Computed values

[r2SCAN] In2Fe3La12 (I4/mmm): average Bader charge of La = 0.68 e, average Bader charge of Fe = -1.47 e, average Bader charge of In = -1.86 e
[r2SCAN] La3Rh7As4 (C2/m): average Bader charge of La = 1.53 e, average Bader charge of Rh = -0.43 e, average Bader charge of As = -0.38 e
[r2SCAN] AgPdLa4 (P4/mcc): average Bader charge of La = 0.70 e, average Bader charge of Pd = -1.54 e, average Bader charge of Ag = -1.27 e
[r2SCAN] Pb3Pd5 (C2/c): average Bader charge of Pd = -0.30 e, average Bader charge of Pb = 0.50 e
[r2SCAN+rVV10] Bi4SnLa2 (I4/mmm): average Bader charge of La = 1.46 e, average Bader charge of Sn = -0.34 e, average Bader charge of Bi = -0.64 e
[r2SCAN+rVV10] SrTeS3 (P212121): average Bader charge of Sr = 1.57 e, average Bader charge of Te = 1.22 e, average Bader charge of S = -0.93 e
[r2SCAN+U] Cs3Mo4O16P3 (P1): average Bader charge of Cs = 0.92 e, average Bader charge of Mo = 2.17 e, average Bader charge of P = 3.86 e, average Bader charge of O = -1.44 e
[r2SCAN] AlGaMgO4 (P4122): average Bader charge of Mg = 1.75 e, average Bader charge of Ga = 2.00 e, average Bader charge of Al = 2.56 e, average Bader charge of O = -1.58 e
[r2SCAN] IrCu2 (P-3m1): average Bader charge of Ir = -0.30 e, average Bader charge of Cu = 0.15 e
[r2SCAN] Al9Ni3Sc2 (C2/c): average Bader charge of Sc = 1.37 e, average Bader charge of Ni = -3.58 e, average Bader charge of Al = 0.89 e
[r2SCAN] Al3Cu2Sr4 (C2/m): average Bader charge of Sr = 1.03 e, average Bader charge of Cu = -1.65 e, average Bader charge of Al = -0.28 e
[r2SCAN] KBS2O8 (P4/ncc): average Bader charge of K = 0.92 e, average Bader charge of B = 2.45 e, average Bader charge of S = 4.06 e, average Bader charge of O = -1.44 e